DFT results

r2SCAN predicts that Ge_In in rhombohedral Sc₃InC (R-3m) (substituted fraction x = 1/7) has an average DOS within approximately ±0.4 eV of the Fermi level of 0.236 states/eV per atom. HSE12 gives V_Se⁰ in a sheet of TeSe₂ (supercell of 36 atoms) (remark: doubtful: the cells may differ in a second way, such as a distortion that only some of them made, so their differences needn't come from the stated change) an IP of 5.89 eV.